crystal, case, theory, remark, result
"fluorinated monoclinic HfO2(001), with 7.6 bridging F per nm²", "Cl atom (bonded to B; one of 2 alike) of intact adsorbed BCl3, coverage 0.95 per nm²", r2SCAN ΔSCF on r2SCAN+rVV10 geometries, "not checked against measurements; one of several forms of this termination; the surface is metastable, as it has a lower form; partly dissociated, with a bond stretched by over 18%", core-level Cl 2p3/2 binding-energy shift (relative to Cl bonded to B in gaseous BCl3) -2.57 eV; initial-state part of the Cl 2p3/2 shift (relative to Cl bonded to B in gaseous BCl3) -1.42 eV; final-state (screening) part of the Cl 2p3/2 shift (relative to Cl bonded to B in gaseous BCl3) -1.15 eV
hydroxylated anatase TiO2 (001) facet with 4.7 singly coordinated OH groups per nm², "Cl atom (bonded to Zr, and to Ti of the surface; one of 3 alike) of intact adsorbed ZrCl4, coverage 0.78 × 10¹⁴ cm⁻²", r2SCAN ΔSCF on r2SCAN+rVV10 geometries, not checked against measurements; the real surface's full reconstruction is left out, core-level Cl 2p3/2 binding-energy shift (relative to Cl bonded to Zr in gaseous ZrCl4) -1.95 eV; initial-state part of the Cl 2p3/2 shift (relative to Cl bonded to Zr in gaseous ZrCl4) -0.48 eV; final-state (screening) part of the Cl 2p3/2 shift (relative to Cl bonded to Zr in gaseous ZrCl4) -1.47 eV
(3OH + H2O)/AlN(0001) with one adsorbate on each top-layer Al, "Cl atom (bonded to Mo; one of 2 alike) of intact adsorbed MoO2Cl2, coverage 1.00 × 10¹⁴ cm⁻²", r2SCAN ΔSCF on r2SCAN+rVV10 geometries, "not checked against measurements; the slab has an unscreened polarization field; the surface is metastable, as it has a lower form; less sure, as electrons probably drifted into a level that the hole pulls down", core-level Cl 2p3/2 binding-energy shift (relative to Cl bonded to Mo in gaseous MoO2Cl2) -2.70 eV; final-state (screening) part of the Cl 2p3/2 shift (relative to Cl bonded to Mo in gaseous MoO2Cl2) -1.22 eV
"TiN(111), with a full layer of NH in the places of the next N", "Cl atom (in Cl3Si; bonded to Si; accepting 2 H bonds from N; one of 3 alike) of the adsorbed product of the step N-H* + SiCl4 → N-SiCl3* + HCl, coverage 1.08 per nm²", RPBE ΔSCF on r2SCAN+rVV10 geometries, not checked against measurements; an idealized termination; the product may have lower forms, "core-level Cl 2p3/2 binding-energy shift (relative to Cl bonded to Si in gaseous SiCl4, after adding the adsorbate-free surface's work function) -3.81 eV"
pristine In0.5Ga0.5As(110), "Cl atom (bonded to Ga of the surface) of reacted Si2Cl6 (split into Cl5Si2 (on As) and Cl (on Ga)), coverage 0.69 × 10¹⁴ cm⁻²", r2SCAN ΔSCF on r2SCAN+rVV10 geometries, not checked against measurements; the alloy is an ordered stand-in; other products may be lower, core-level Cl 2p3/2 binding-energy shift (relative to Cl bonded to Si in gaseous Si2Cl6) -3.64 eV; initial-state part of the Cl 2p3/2 shift (relative to Cl bonded to Si in gaseous Si2Cl6) -1.67 eV; final-state (screening) part of the Cl 2p3/2 shift (relative to Cl bonded to Si in gaseous Si2Cl6) -1.97 eV
bare Si(111) reconstructed 2×2 with adatoms and rest atoms, "Cl atom (bonded to Hf; Cl-Hf 2.30 Å) of intact adsorbed HfCl4, coverage 0.65 × 10¹⁴ cm⁻²", PBEsol ΔSCF on r2SCAN+rVV10 geometries, "not checked against measurements; the real surface's full reconstruction is left out; partly dissociated, with a bond stretched by over 18%; at best metastable, as a reacted form is lower", core-level Cl 2p3/2 binding-energy shift (relative to Cl bonded to Hf in gaseous HfCl4) -2.03 eV
bare bixbyite In2O3(111), "Cl atom (in Cl3Ti; bonded to Ti; one of 2 alike) of reacted TiCl4 (split into Cl3Ti (on In and O) and Cl (on In)), coverage 0.56 per nm²", HSE06 ΔSCF on r2SCAN+rVV10 geometries, not checked against measurements; other products may be lower, core-level Cl 2p3/2 binding-energy shift (relative to Cl bonded to Ti in gaseous TiCl4) -2.54 eV
"hydroxylated wurtzite ZnO(0001), with 5.6 bridging OH per nm²", "Cl atom (bonded to Zn of the surface) of the adsorbed product of the step O-SnCl3* + H2O → O-SnCl2(OH)* + HCl (earlier: SnCl4 binds at O-H and loses Cl as HCl), coverage 0.92 per nm²", HSE06 ΔSCF on r2SCAN+rVV10 geometries, not checked against measurements; the slab has an unscreened polarization field; the product may have lower forms, core-level Cl 2p3/2 binding-energy shift (relative to Cl bonded to Sn in gaseous SnCl4) -4.86 eV
Rh(111) (clean surface), "Cl atom (in Cl3W; bonded to W, and to Rh of the surface) of the adsorbed product of the step WCl4* → WCl3* + Cl* (earlier: WCl5 dissociates at its bond to Cl), coverage 1.01 × 10¹⁴ cm⁻²", RPBE ΔSCF on r2SCAN+rVV10 geometries, not checked against measurements; the product may have lower forms, "core-level Cl 2p3/2 binding-energy shift (relative to Cl bonded to H in gaseous HCl, after adding the adsorbate-free surface's work function) -3.58 eV"
β-Si3N4(0001) with 6.0 NH2 and 6.0 NH per nm², "Cl atom (in Cl3H5HfN3Ti; bonded to Ti; one of 2 alike) of the adsorbed product of the step Hf-N-H* + TiCl4 → Hf-N-TiCl3* + HCl (earlier: HfCl4 binds at N-H and loses Cl as HCl, then NH3 replaces the grafted group's Cl with NH2, releasing HCl (three times)), coverage 0.67 per nm²", HSE06 ΔSCF on r2SCAN+rVV10 geometries, not checked against measurements; the product may have lower forms, core-level Cl 2p3/2 binding-energy shift (relative to Cl bonded to Ti in gaseous TiCl4) -4.34 eV